DFT-r2SCAN predicts that ZrRhCuIn (F4̄3m) has an elastic constant (C11) of 189 GPa, an elastic constant (C12) of 136 GPa and an elastic constant (C44) of 64.0 GPa. DFT-r2SCAN gives Ir₂TiIn (I4/mmm) an elastic constant (C11) of 324 GPa, an elastic constant (C12) of 174 GPa, an elastic constant (C13) of 180 GPa, an elastic constant (C33) of 346 GPa, an elastic constant (C44) of 113 GPa and an elastic constant (C66) of 151 GPa.